Simulation summary

formula	symmetry	case	theory	remark	result
AuSn	R$\bar{3}$m	-	DFT (PBEsol)	-	longitudinal acoustic velocity (polycrystalline average) 2.791 km s⁻¹; speed of sound (shear waves, polycrystal) 1.156 km s⁻¹; Debye characteristic temperature from elastic data 138.4 K
LaAlCO	R$\bar{3}$m	-	r2SCAN meta-GGA	-	harmonic mean of the directional hole effective masses 0.838 m_0
Al3AsSb2	P3m1	at 0.5 GPa	r2SCAN meta-GGA	-	wavenumber of the lowest-lying optical phonon at the Brillouin zone centre (negative if imaginary) 49.97 cm⁻¹; isotropic average of the lattice thermal conductivity tensor at 300 K 39.17 W/m·K; κ$_{L}$ perpendicular to c at 300 K 41.52 W/m·K; lattice contribution to the c-axis thermal conductivity at 300 K 34.48 W/m·K; lattice thermal conductivity (κ$_{xx}$ + κ$_{yy}$ + κ$_{zz}$)/3 at 300 K with one isotope per element 40.12 W/m·K
CdHg$_{2}$Zn$_{3}$S$_{6}$	P3m1	-	r2SCAN meta-GGA	-	average volume per atom 22.5 Å^3/atom
ZrTaMo2Ge2	P4mm	-	PET-OMat-S (machine-learned potential)	without LO-TO splitting	highest optical phonon frequency at Γ 259 cm⁻¹
cobalt monophosphide	I4$_{1}$md	-	PBEsol+DMFT	-	largest local d moment surviving at long times in the paramagnet 0.146 μB; largest instantaneous d-shell magnetic moment 1.353 μB; ratio of the quasiparticle effective mass to the band mass 1.281
TaSbV$_{2}$O$_{10}$	Amm2	-	r2SCAN meta-GGA	-	average high-frequency dielectric constant 4.650; directionally averaged long-wavelength refractive index 2.156
Ca$_{2}$RhPt$_{3}$	R$\bar{3}$m	-	r²SCAN+rVV10	doubtful: it includes the strain energy of another functional's geometry	enthalpy of formation -0.90 eV per atom